Computed values

## elementary step AlH2(CH2CHCH2)* + * → AlH2* + CH2CHCH2* on Al-terminated NiAl(100)
rev-vdW-DF2 results
remark: the saddle has no imaginary mode on a rigid slab; the barrier may be too low, as DFT didn't follow the whole path
r(Al···C) of the scissile bond in the transition structure: 2.54 angstrom
net atomic Bader charges summed over the adsorbate in the transition state: -2.38 e
ZPE correction to the forward barrier: -0.04 eV

## hydroxylated (001) face of monoclinic-phase HfO2 bearing 7.6 bridging OH groups per square nanometer, surface Hf atom (bonded to 6 O, and to O of the adsorbate; 1.2 Å below the adsorbate-free surface's top heavy atom) beside intact adsorbed N2O, adsorbed at an areal density of 0.95/nm²
PBEsol ΔSCF on r²SCAN+rVV10 geometries results
remark: its lab check passed, but had no case like this; less sure for a transition metal in a compound
Hf 4f7/2 chemical shift referenced to the substrate's own Hf 4f7/2 line: 0.09 eV

## Cu(P(CH3)3)(acac) adsorbed on Al-terminated θ-CuAl2(001) precovered with 16.4 H per nm², 1.83 nm² cell, acac: acetylacetonate
rev-vdW-DF2 results
remark: this method missed its lab check on clean surfaces; the surface itself rearranges; a bond is so stretched that an adsorbate may be little more than its pieces; the layer rearranges into a higher form than its reference, and a lower one may exist; an adsorbed state may be short-lived; it may split as it lands; may include a further rebuilding of the surface
ΔE_ads (negative for stable adsorption): -2.05 eV

## CuCl(110), ligand transfer Cl* + SiI(CH3)3 → I* + SiCl(CH3)3, which hands I to a top Cu atom (originally bonded to 3 Cl), 1.60 nm² surface cell
rev-vdW-DF2//r²SCAN+rVV10 results
remark: not checked against measurements; the whole slab distorted, so it may not be the real surface
pre-reaction adsorption energy, negative for a bound state: -0.62 eV
reaction energy ΔE = E(separated products) − E(separated reactants): -0.37 eV
reaction energy to the adsorbed products, referenced to the separated reactants, excluding desorption: -0.63 eV
desorption energy of the product molecule: 0.26 eV
ΔE_rxn (separated reactants → separated products, lowest-energy surface configuration found): -0.67 eV